Task: estimate the ωB97M-V//ωB97X-D3(BJ) result for the gas-phase dissociation Co(CO)(NO)(PH3)⁺ → Co(CO)(PH3) + NO⁺ (remark: not checked against measurements; the double hybrid and the other functionals disagree; spin-contaminated).
Answer: dissociation energy at 0 K 4.30 eV

Task: estimate the PBE0-D3(BJ)//ωB97X-D3(BJ) result for the product-side complex on the gas-phase pathway from SiCl$_{3}$(CH$_{2}$CH$_{2}$CH$_{3}$) + Si(NH$_{2}$)(OSiH$_{3}$)$_{3}$ to SiCl$_{2}$(NH$_{2}$)(CH$_{2}$CH$_{2}$CH$_{3}$) + SiCl(OSiH$_{3}$)$_{3}$ (singlet; second reactant: a molecular model of an amino group on oxide; surface modeled: silicon oxynitride) (remark: not checked against measurements).
Answer: enthalpy at 298 K relative to the separated reactants -30.6 kJ/mol

Q: What does rev-vdW-DF2//r2SCAN+rVV10 give for an inhibitor layer of methoxytrimethylsilane (bound by SiMe3(OMe) → SiC4H11O* + ½ H2) on pristine Cu(111) (1.48 nm² cell) (remark: r2SCAN+rVV10 missed its lab check on layers' densities and losses; the full layer is bonded otherwise than a lone molecule; the full layer is unfavourable at 200 °C and 100 Pa; this layer may not form)?
A: The saturation coverage (until sites run out or further molecules gain over 0.5 eV less than the first) is 2.7 molecules per nm².

Task: estimate the r2SCAN+rVV10//PBE0-D3(BJ) result for the gas-phase reaction Si(CH3)3(N(C(CH3)(NCH3))(CH3)) → Si(CH3)3(NC(CH3)(NCH3)) + CH3 (remark: not checked against measurements; a species has a lower, rearranged form).
Answer: reaction enthalpy at 298 K 299.2 kJ/mol

Q: What does r2SCAN+rVV10//rev-vdW-DF2 give for surface decomposition of SiI$_{3}$OH* to SiI$_{2}$OH* + I* on the Si termination of tetragonal-phase WSi$_{2}$(112) (remark: the same calculation in rev-vdW-DF2 missed its lab check)?
A: The activation barrier from the adsorbed reactant is 0.31 eV and the energy of the transition state relative to the gas-phase reactant is -0.58 eV.

Q: What does ωB97M-V//r2SCAN+rVV10 give for SiCl$_{4}$ adsorbed on a bare AlN(10-10) slab (coverage 1.08 per nm², reacted: split into SiCl3 (on Al and N) and Cl (on Al), 1 Si-Cl bond opened) (remark: not checked against measurements; other products may be lower)?
A: The reactive adsorption energy from the gas (negative if exothermic) is -3.74 eV.

Q: What does ωB97M-V/SMD//B3LYP-D4 with 12 explicit outer waters give for [Zr(H$_{3}$SiO$_{4}$)(OH)$_{4}$(H$_{2}$O)]⁻ dissolved in water (octahedral, singlet, ligand bound by 1 O, protonated at O ×3; ligand, in any protonation state: silicate)?
A: The total intrinsic atomic orbital charge on the outer waters is -0.12 e.

Q: What does LDA give for wurtzite Al$_{0.75}$Sc$_{0.25}$N doped with Hf (6.25% of cation sites), charge-compensated by cation vacancies (2.08% of cation sites) (stress-free, one quasi-random Al32Sc12Hf3N48 cell, single domain) (remark: the same calculation in r2SCAN+rVV10 missed its lab check)?
A: The piezoelectric constant d33 is 28.6 pm/V, the piezoelectric constant d31 is -10.0 pm/V, the piezoelectric constant d15 is -2.2 pm/V and the piezoelectric constant d33,f of a clamped film (along c) is 15.16 pm/V.

Task: estimate the ωB97M-V//PBE0-D3(BJ) result for gaseous IrI (remark: spin-orbit coupling is treated only roughly).
Answer: ground-state spin multiplicity 3

Q: What does transition-state theory on ωB97M-V//r2SCAN+rVV10 give for the reaction O-H* + MoO2Cl2 → O-MoO2Cl* + HCl on amorphous Ta$_{2}$O$_{5}$ film surface with an areal OH density of 4.7/nm² (1.27 nm² cell, gas at 10 Pa) (remark: r2SCAN+rVV10 missed its lab check on sticking probabilities; a higher saddle may lie on the way; a lower path may exist; a proton moves first, over the path's highest saddle; one patch of a glass that a learned potential made; other bonds change too; the slab has a lower form; with estimated vibrations)?
A: The log10 of the reverse rate constant in s⁻¹ (250 °C) is 11.7 and the log10 of the reaction probability per collision (250 °C) is 0.0.

Q: What does r2SCAN+rVV10 give for Si(100)-(2×1), with one H on each dimer atom, after adsorbing 1.7 HF per nm² (1.18 nm² cell) (remark: a rebuilt layer, which a real surface needn't reach)?
A: The mean Bader charge (added H bonded to 1 Si) is -0.67 e and the mean H-Si bond length (added H bonded to 1 Si) is 1.493 Å.

Q: What does r²SCAN give for chlorine interstitial (Cl_i) in amorphous In-Ga oxide with In:Ga = 1:2 (at a site where it rests at charge -1 as a chloride ion, with Cl bonded to Ga at 2.50 Å, In at 2.85 Å, In at 2.87 Å, Fermi level at the conduction band minimum, against ½Cl2) (remark: a learned potential made the glass; not checked against measurements; one site in one model)?
A: The formation energy (charge -1) is -0.46 eV.

Task: estimate the LAK on r2SCAN geometries result for an In atom (bonded to 5 O; 2.69 Å from the defect) at an O vacancy (charge +2; the missing O was bonded to 3 In and 1 Zn; nearest metals In at 2.3 Å, In at 2.7 Å, Zn at 2.7 Å, In at 2.8 Å and In at 3.4 Å) in a-InGaZnO (In:Ga:Zn = 5:1:3) (remark: such values missed their lab check, which had only other elements; a learned potential made the glass; includes a lasting rearrangement of the glass).
Answer: quadrupole coupling C_Q of ¹¹⁵In -109 MHz

Q: What does ωB97M-V//PBE0-D3(BJ) give for the gas-phase reaction [InF]2 → 2 InF?
A: The dissociation enthalpy at 298 K is 136.4 kJ/mol, the Gibbs energy of reaction at 298 K and 1 bar is 96 kJ/mol, the Gibbs energy of reaction at 500 K and 1 bar is 68 kJ/mol and the Gibbs energy of reaction at 700 K and 1 bar is 41 kJ/mol.

Task: estimate the r2SCAN+rVV10 result for h-BN-like bulk Al$_{0.67}$Sc$_{0.33}$N (layers kept flat) with 6.25% of the cations replaced by Be and 2.08% of the N atoms removed for charge compensation (stress-free, one quasi-random Al29Sc16Be3N47 cell).
Answer: volume per cation site 21.65 Å³ and c/a ratio 1.257

Task: estimate the DD-RSH-CAM result for a gold substitutional on tungsten in 2H-tungsten disulfide (remark: spin-orbit coupling matters here, and is left out; less sure for a partly filled d or f shell; a charge may not be stable).
Answer: transition level above valence band (+1/0) 0.05 eV and transition level below conduction band (+1/0) 1.57 eV